{"formula": "Mg5Zn2O7", "sg": "I4/mmm", "xc": "GGA-PBEsol", "θD^el [K]": 760.0}
{"formula": "Sc2MoAl2Ga", "sg": "C2/m", "case": "+1.8% shear strain between [010] and [100]", "xc": "GGA-PBEsol", "density of electronic states g(E) within roughly 0.2 eV on either side of the Fermi level [states/eV per atom]": 0.772, "E(ε) − E(0) [meV atom⁻¹]": 1.482, "tangential stress [GPa]": 1.512}